{"formula": "tetragonal Nd2NiO4", "sg": "I4/mmm, tetragonal", "xc": "DFT (PBE)", "formation energy [eV/atom]": -2.6}
{"formula": "hexagonal Mg4NiTb", "sg": "P-62m, hexagonal", "xc": "DFT (PBE)", "formation energy [eV/atom]": -0.1}
{"formula": "monoclinic ordered Sc0.5In0.5N", "sg": "C2/m, monoclinic", "xc": "DFT (PBEsol)", "formation energy [eV/atom]": -0.9}
{"formula": "Ni2In-type GeMg2", "xc": "SevenNet-0 (machine-learned potential)", "formation energy [eV/atom]": -0.2, "expt.": "GeMg2 (Fm-3m): formation enthalpy -115 kJ/mol"}
{"formula": "tetragonal Cu3NbTi", "sg": "I4mm, tetragonal", "xc": "DFT-LDA", "remark": "doubtful: it includes the strain energy of another functional's geometry", "formation energy [eV/atom]": 0.0}
{"formula": "Rh2P", "sg": "Fm-3m", "xc": "MACE-MPA-0 (machine-learned potential)", "formation energy [eV/atom]": -0.8}
{"formula": "HfSnTe4", "sg": "Imma", "xc": "DFT (PBEsol)", "formation energy [eV/atom]": -0.4}
{"formula": "Cd4MnSe5", "sg": "R3m", "xc": "MACE-MPA-0 (machine-learned potential)", "formation energy [eV/atom]": -0.6}
{"formula": "InB2AsSb2", "sg": "I-4m2", "xc": "DFT-LDA", "formation energy [eV/atom]": 0.3}
{"formula": "rhombohedral Al3GaO8Zn2", "sg": "R-3m, rhombohedral", "xc": "DFT (r2SCAN)", "formation energy [eV/atom]": -2.7}
{"formula": "hexagonal CuK5Se3", "sg": "P-62m, hexagonal", "xc": "SevenNet-l3i5 (machine-learned potential)", "formation energy [eV/atom]": -0.9}
{"formula": "orthorhombic Si4Ta2TiZr", "sg": "Pmm2, orthorhombic", "xc": "DFT (PBE)", "formation energy [eV/atom]": -0.4}
{"formula": "hexagonal Cu6GeZn", "sg": "P-6m2, hexagonal", "xc": "PET-OMAD-S (machine-learned potential)", "formation energy [eV/atom]": -0.1}
{"formula": "trigonal ordered GeS1.4Se0.6", "sg": "P3m1, trigonal", "xc": "PBE+D3(BJ)", "formation energy [eV/atom]": -0.3}
{"formula": "hexagonal Se4TaW", "sg": "P-6m2, hexagonal", "xc": "PBE+D3(BJ)", "formation energy [eV/atom]": -0.7}
{"formula": "orthorhombic Al2Cr6Ga4Y", "sg": "Immm, orthorhombic", "xc": "DFT (PBE)", "formation energy [eV/atom]": -0.1}
{"formula": "hexagonal LaLi3Mn2", "sg": "P6/mmm, hexagonal", "xc": "DFT (PBEsol)", "remark": "not the ground state", "formation energy [eV/atom]": 0.4}
{"formula": "rhombohedral InN5Sc3Y", "sg": "R3m, rhombohedral", "xc": "DFT (PBEsol)", "remark": "doubtful: it includes the strain energy of another functional's geometry", "formation energy [eV/atom]": -1.6}
{"formula": "monoclinic GaLaN7Sc5", "sg": "Cm, monoclinic", "xc": "DFT (PBEsol)", "formation energy [eV/atom]": -1.6}
{"formula": "GeBiSbS4", "sg": "R3m", "xc": "MACE-MPA-0 (machine-learned potential)", "remark": "doubtful: it includes the strain energy of another functional's geometry", "formation energy [eV/atom]": -0.2}
{"formula": "tetragonal PbTiO3", "sg": "P4mm", "xc": "DFT (PBE)", "remark": "doubtful: it relaxed to a cell whose proportions differ from the given one's by over 8%", "formation energy [eV/atom]": -2.3, "expt.": "formation enthalpy -1198.7 kJ/mol (macedonite, 298.15 K)"}
{"formula": "tetragonal MnNiV2", "sg": "P4/mmm, tetragonal", "xc": "DFT (PBEsol)", "formation energy [eV/atom]": -0.1}
{"formula": "trigonal ordered Zr1.5Ti1.5C2", "sg": "P3m1, trigonal", "xc": "optB88-vdW", "remark": "doubtful: it includes the strain energy of another functional's geometry", "formation energy [eV/atom]": -0.8}
{"formula": "cubic perovskite HfO3Sr", "xc": "DFT (PBE)", "formation energy [eV/atom]": -3.4, "expt.": "HfO3Sr (Pnma): formation enthalpy -426.26 kcal/mol, or -3.6969 eV/atom (298 K)"}